According to r²SCAN, the BiSc6O12 (10-11) surface (space group R-3) (11.9 Å slab) has a work function of 6.70 eV.
According to PBEsol, Cd substituting for Al in InAlPAs (space group I212121) (1 in 8) has a substitution energy of 1.58 eV.
At the r²SCAN level, the BiCu2Sc2 (101) surface (space group P4/mbm) (10.0 Å slab) shows a surface energy of 1.26 J/m2.
At the rev-vdW-DF2 level, niobium-site lithium in A15 Nb3Te (4.17% Li doping) shows a density of states within about 0.4 eV of the Fermi level of 0.571 states/eV per atom.
At the r²SCAN level, a neutral aluminum vacancy defect (site 1 of 2) in ordered In0.5Ga0.25Al0.25Sb (space group Pm) (32-atom host supercell, chemical potentials taken from the elemental phases) (remark: doubtful) shows a formation energy of 2.58 eV.
According to PBEsol, CoAuSn4 (space group P4/mmm) has a density of states within about 0.4 eV of the Fermi level of 0.499 states/eV per atom, a shear modulus (Hill average) of 25.50 GPa, a Young's modulus (Hill average) of 69.82 GPa, an elastic constant C11 of 125.3 GPa, an elastic constant C12 of 77.60 GPa and an elastic constant C13 of 65.61 GPa.
At the r²SCAN level, the (10-10) surface of Y2Co3Ge (space group P63/mmc) (9.0 Å film) shows a surface energy of 1.06 J/m2.
At the r²SCAN level, nickel-site platinum (site 2 of 3) in Ni3RuTi4 (space group P4/mmm) (1 of 12 replaced) shows a density of states within about 0.4 eV of the Fermi level of 1.137 states/eV per atom.
At the BEEF-vdW level, the Bi2AcLi2Rb (11-20) surface (space group P-3m1) (4.9 Å slab) (remark: doubtful: it includes the strain energy of another functional's geometry) shows a surface energy of 0.50 J/m2.
At the PBEsol level, a neutral Se vacancy in LiZn2GaSe4 (space group I-42m) (40-atom cell) shows a calculated widest gap near the Fermi level of 1.833 eV and a calculated gap between filled and empty levels of 1.833 eV.
At the MACE-MPA-0 (machine-learned potential) level, Bi substituting for Sn in Cu2CoSnSe4 (space group I-42m) (1 in 4) shows a substitution energy of 0.61 eV.
According to PBEsol, the L10 HgPt (110) surface (12.6 Å slab) has a work function of 4.82 eV.